## tetragonal Ag<sub>3</sub>Pd in I4/mmm
r²SCAN results
theoretical E<sub>gap</sub>: 0.0 eV

## triclinic Hg<sub>2</sub>S<sub>2</sub>Se<sub>2</sub>Si in P1
WC results
theoretical E<sub>gap</sub>: 0.9 eV

## orthorhombic Al<sub>4</sub>Au<sub>5</sub>Ca<sub>2</sub>Pt in Cmmm
PBEsol results
theoretical E<sub>gap</sub>: 0.0 eV

## hexagonal Al<sub>2</sub>InP<sub>3</sub> in P6<sub>3</sub>22, -1.2% isotropic strain within the (10-10) plane
PBEsol results
theoretical E<sub>gap</sub>: 0.0 eV